amorphous oxide of In and Ga in the atomic ratio 1:1, O atom (bonded to 1 In and 2 Ga at 1.85 to 2.19 Å), no defects, quench #5; r²SCAN with semicore states (remark: such values missed their lab check; a learned potential made the glass); nuclear quadrupole coupling constant C_Q of ¹⁷O: 5.40 MHz
a-In–Ga–Zn–O with cation ratio In:Ga:Zn = 5:1:3, O atom (bonded to 2 In and 2 Zn; 3.79 Å from the defect) at an O vacancy with one H 2.4 Å away (charge -1; as H on metal; the missing O was bonded to 2 In, 1 Ga and 1 Zn; the metals nearest to the vacant site are In at 1.5 Å, In at 1.8 Å, Zn at 2.6 Å, Ga at 2.9 Å and Zn at 3.7 Å); LAK on r²SCAN geometries (remark: such values missed their lab check; a learned potential made the glass; it may ionize in a larger cell; metals trap two of the electrons, and in HSE06 such forms are almost never as stable as charge +1); nuclear quadrupole coupling constant C_Q of ¹⁷O: -2.23 MHz
amorphous oxide of Ga and Zn in the atomic ratio 1:2, O atom (bonded to 1 Ga and 3 Zn; 3.47 Å from the defect) at an O vacancy holding two H (charge +2; as one H on metal and a hydroxyl; the missing O was bonded to 2 Ga and 1 Zn; nearest metals Ga at 1.9 Å, Ga at 1.9 Å, Ga at 2.9 Å, Zn at 3.0 Å and Zn at 3.3 Å); LAK on r²SCAN geometries (remark: such values missed their lab check; a learned potential made the glass; the sign means little, as η is near 1); nuclear quadrupole coupling constant C_Q of ¹⁷O: -1.79 MHz
a-In–Ga–Zn–O with cation ratio In:Ga:Zn = 4:1:1, O atom (bonded to 2 In and 1 Ga at 1.84 to 2.13 Å), no defects, quench #7; r²SCAN with semicore states (remark: such values missed their lab check; a learned potential made the glass); nuclear quadrupole coupling constant C_Q of ¹⁷O: 5.43 MHz
a-In–Ga–Zn–O with cation ratio In:Ga:Zn = 1:4:1, O atom (bonded to 1 In and 2 Ga; 2.76 Å from the defect) at an O vacancy holding one H (charge +1; as H on metal; the missing O was bonded to 1 In, 1 Ga and 2 Zn; nearest metals Zn at 1.9 Å, Zn at 1.9 Å, In at 2.2 Å, Ga at 2.5 Å and Ga at 3.6 Å); HSE06 on r²SCAN geometries (remark: such values missed their lab check; a learned potential made the glass); nuclear quadrupole coupling constant C_Q of ¹⁷O: 5.87 MHz
InGaZnO4 in the amorphous state, O atom (bonded to 1 In, 1 Ga and 1 Zn; 3.18 Å from the defect) at an O vacancy with one H 4.2 Å away (charge -1; as H on metal; the missing O was bonded to 2 In, 1 Ga and 1 Zn; the metals nearest to the vacant site are In at 1.6 Å, In at 2.0 Å, Zn at 2.2 Å, Ga at 3.3 Å and Ga at 3.4 Å); LAK on r²SCAN geometries (remark: such values missed their lab check; a learned potential made the glass; metals trap two of the electrons, and in HSE06 such forms are almost never as stable as charge +1); nuclear quadrupole coupling constant C_Q of ¹⁷O: 5.39 MHz
amorphous oxide of In and Ga in the atomic ratio 1:5, O atom (bonded to 3 Ga; 3.39 Å from the defect) at an O vacancy (charge 0; the missing O was bonded to 4 Ga; nearest metals Ga at 1.9 Å, Ga at 1.9 Å, Ga at 2.4 Å, Ga at 2.8 Å and Ga at 3.1 Å); r2SCAN meta-GGA (remark: such values missed their lab check; a learned potential made the glass; includes a lasting rearrangement of the glass); nuclear quadrupole coupling constant C_Q of ¹⁷O: 3.26 MHz; EFG tensor asymmetry: 0.49
amorphous oxide of In and Ga in the atomic ratio 2:1, O atom (bonded to 2 In and 1 Ga; 2.40 Å from the defect) at interstitial H (charge -1; as a hydroxyl; nearest metals In at 2.6 Å, In at 2.6 Å, Ga at 2.8 Å, Ga at 2.9 Å and In at 2.9 Å); LAK on r²SCAN geometries (remark: such values missed their lab check; a learned potential made the glass; it may ionize in a larger cell; metals trap two of the electrons, and in HSE06 such forms are almost never as stable as charge +1; includes a lasting rearrangement of the glass); nuclear quadrupole coupling constant C_Q of ¹⁷O: 3.23 MHz
a-In–Ga–Zn–O with cation ratio In:Ga:Zn = 3:1:1, O atom (bonded to 1 In and 2 Ga; to 2 In and 2 Ga without the defect; 3.22 Å from the defect) at an O vacancy with one H 2.7 Å away (charge -1; as H on metal; the missing O was bonded to 2 In and 1 Ga; the metals nearest to the vacant site are In at 1.5 Å, Ga at 1.7 Å, In at 2.9 Å, Zn at 3.2 Å and In at 3.3 Å); r2SCAN meta-GGA (remark: such values missed their lab check; a learned potential made the glass; metals trap two of the electrons, and in HSE06 such forms are almost never as stable as charge +1; includes a lasting rearrangement of the glass); nuclear quadrupole coupling constant C_Q of ¹⁷O: 4.84 MHz; EFG tensor asymmetry: 0.25
amorphous In-Ga-Zn oxide (In:Ga:Zn = 1:3:6), O atom (bonded to 1 In, 2 Ga and 1 Zn; 3.91 Å from the defect) at interstitial H (charge +1; as a hydroxyl; nearest metals Ga at 2.2 Å, Zn at 2.3 Å, Zn at 2.3 Å, Zn at 2.7 Å and Zn at 2.8 Å); LAK on r²SCAN geometries (remark: such values missed their lab check; a learned potential made the glass; includes a lasting rearrangement of the glass); nuclear quadrupole coupling constant C_Q of ¹⁷O: 2.79 MHz
a-In–Ga–Zn–O with cation ratio In:Ga:Zn = 3:2:1, O atom (bonded to 1 Ga and 3 Zn; 3.93 Å from the defect) at interstitial H (charge -1; as H on metal; nearest metals Zn at 1.7 Å, Zn at 1.8 Å, Ga at 3.1 Å, Zn at 3.1 Å and Ga at 3.2 Å); HSE06 on r²SCAN geometries (remark: such values missed their lab check; a learned potential made the glass; usually not the lowest form at this charge); nuclear quadrupole coupling constant C_Q of ¹⁷O: -2.26 MHz
amorphous oxide of In and Zn in the atomic ratio 2:1, O atom (bonded to 3 In and 1 Zn; 3.03 Å from the defect) at an O vacancy holding one H (charge +1; as H on metal; the missing O was bonded to 3 In and 1 Zn; nearest metals In at 2.3 Å, In at 2.4 Å, In at 2.4 Å, Zn at 2.7 Å and In at 2.9 Å); r2SCAN meta-GGA (remark: such values missed their lab check; a learned potential made the glass; the structure isn't a minimum in HSE06; includes a lasting rearrangement of the glass); nuclear quadrupole coupling constant C_Q of ¹⁷O: 1.59 MHz; EFG tensor asymmetry: 0.49
a-In–Ga–Zn–O with cation ratio In:Ga:Zn = 2:1:2, O atom (neighbours Ga at 1.87 Å (which has 5 O), Zn at 1.88 Å (4 O), Zn at 1.90 Å (5 O); 3.7 Å from the defect) at an O vacancy holding one H (charge +1; as H on metal; the missing O was bonded to 1 In and 3 Zn; nearest metals Zn at 1.9 Å, Zn at 2.3 Å, Zn at 2.5 Å, In at 2.8 Å and Zn at 3.8 Å); LAK on r²SCAN geometries (remark: such values missed their lab check; a learned potential made the glass); nuclear quadrupole coupling constant C_Q of ¹⁷O: 4.01 MHz; EFG tensor asymmetry: 0.40
amorphous oxide of In and Zn in the atomic ratio 5:1, O atom (bonded to 3 In; 3.08 Å from the defect) at an O vacancy (charge 0; the missing O was bonded to 2 In and 2 Zn; nearest metals In at 1.6 Å, Zn at 1.9 Å, In at 2.2 Å, Zn at 2.7 Å and In at 3.8 Å); r2SCAN meta-GGA (remark: such values missed their lab check; a learned potential made the glass; it may ionize in a larger cell); nuclear quadrupole coupling constant C_Q of ¹⁷O: 4.74 MHz; EFG tensor asymmetry: 0.34
amorphous oxide of Ga and Zn in the atomic ratio 2:1, O atom (bonded to 1 Ga and 2 Zn; 2.91 Å from the defect) at an O vacancy with one H 2.3 Å away (charge -1; as H on metal; the missing O was bonded to 2 Ga and 1 Zn; the metals nearest to the vacant site are Zn at 1.2 Å, Ga at 1.7 Å, Ga at 2.5 Å, Ga at 3.0 Å and Ga at 3.1 Å); LAK on r²SCAN geometries (remark: such values missed their lab check; a learned potential made the glass; metals trap two of the electrons); nuclear quadrupole coupling constant C_Q of ¹⁷O: 4.05 MHz
amorphous oxide of In and Zn in the atomic ratio 1:5, O atom (bonded to 2 In and 2 Zn at 1.94 to 2.19 Å), no defects, quench #3; r²SCAN with semicore states (remark: such values missed their lab check; a learned potential made the glass); nuclear quadrupole coupling constant C_Q of ¹⁷O: 2.18 MHz
amorphous In-Zn oxide (In:Zn = 1:2), O atom (bonded to 2 In and 2 Zn; 2.23 Å from the defect) at an O vacancy (charge +2; the missing O was bonded to 5 Zn; nearest metals Zn at 2.0 Å, Zn at 2.1 Å, Zn at 2.1 Å, Zn at 2.5 Å and Zn at 2.5 Å); LAK on r²SCAN geometries (remark: such values missed their lab check; a learned potential made the glass; includes a lasting rearrangement of the glass); nuclear quadrupole coupling constant C_Q of ¹⁷O: 2.27 MHz
amorphous oxide of Ga and Zn in the atomic ratio 5:1, O atom (bonded to 3 Ga and 1 Zn; 2.95 Å from the defect) at an O vacancy holding one H (charge -1; as H on metal; the missing O was bonded to 3 Ga; nearest metals Ga at 1.9 Å, Ga at 2.0 Å, Ga at 2.5 Å, Ga at 2.9 Å and Zn at 3.0 Å); LAK on r²SCAN geometries (remark: such values missed their lab check; a learned potential made the glass; metals trap two of the electrons; includes a lasting rearrangement of the glass); nuclear quadrupole coupling constant C_Q of ¹⁷O: 3.24 MHz
Ga2O3 in the amorphous state, O atom (bonded to 3 Ga; 3.67 Å from the defect) at an O vacancy holding one H (charge -1; as H on metal; the missing O was bonded to 3 Ga; nearest metals Ga at 1.5 Å, Ga at 1.8 Å, Ga at 2.2 Å, Ga at 3.3 Å and Ga at 3.4 Å); LAK on r²SCAN geometries (remark: such values missed their lab check; a learned potential made the glass; metals trap two of the electrons); nuclear quadrupole coupling constant C_Q of ¹⁷O: -5.35 MHz
a-In–Ga–Zn–O with cation ratio In:Ga:Zn = 2:1:3, O atom (bonded to 2 In, 1 Ga and 1 Zn at 1.92 to 2.33 Å), no defects, quench #7; LAK on r²SCAN geometries (remark: such values missed their lab check; a learned potential made the glass); nuclear quadrupole coupling constant C_Q of ¹⁷O: 2.99 MHz
amorphous Ga-Zn oxide (Ga:Zn = 1:1), O atom (bonded to 3 Zn; 3.55 Å from the defect) at interstitial H (charge -1; as a hydroxyl; nearest metals Zn at 2.4 Å, Zn at 2.4 Å, Zn at 2.6 Å, Zn at 2.7 Å and Zn at 3.2 Å); HSE06 on r²SCAN geometries (remark: such values missed their lab check; a learned potential made the glass; metals trap two of the electrons; includes a lasting rearrangement of the glass); nuclear quadrupole coupling constant C_Q of ¹⁷O: 5.00 MHz
amorphous oxide of In and Ga in the atomic ratio 1:2, O atom (bonded to 2 In and 1 Ga; 3.01 Å from the defect) at an O vacancy (charge +2; the missing O was bonded to 2 In and 1 Ga; nearest metals In at 2.2 Å, In at 2.3 Å, Ga at 2.8 Å, Ga at 3.3 Å and Ga at 3.5 Å); LAK on r²SCAN geometries (remark: such values missed their lab check; a learned potential made the glass; includes a lasting rearrangement of the glass); nuclear quadrupole coupling constant C_Q of ¹⁷O: 3.68 MHz
amorphous In-Ga-Zn oxide (In:Ga:Zn = 1:2:1), O atom (bonded to 1 In and 2 Ga; 2.57 Å from the defect) at an O vacancy holding one H (charge +1; as H on metal; the missing O was bonded to 1 In and 2 Ga; nearest metals Ga at 1.7 Å, In at 2.7 Å, Ga at 2.9 Å, Ga at 3.0 Å and Zn at 3.1 Å); r2SCAN meta-GGA (remark: such values missed their lab check; a learned potential made the glass); nuclear quadrupole coupling constant C_Q of ¹⁷O: 5.62 MHz; EFG tensor asymmetry: 0.59
a-In–Ga–Zn–O with cation ratio In:Ga:Zn = 5:1:6, O atom (bonded to 1 In and 3 Zn; to 2 In and 2 Zn without the defect; 3.14 Å from the defect) at an O vacancy with one H 2.5 Å away (charge -1; as H on metal; the missing O was bonded to 2 In and 2 Zn; the metals nearest to the vacant site are In at 1.6 Å, In at 1.9 Å, In at 2.5 Å, Zn at 2.5 Å and Zn at 2.8 Å); LAK on r²SCAN geometries (remark: such values missed their lab check; a learned potential made the glass; it may ionize in a larger cell; metals trap two of the electrons, and in HSE06 such forms are almost never as stable as charge +1; includes a lasting rearrangement of the glass); nuclear quadrupole coupling constant C_Q of ¹⁷O: -1.59 MHz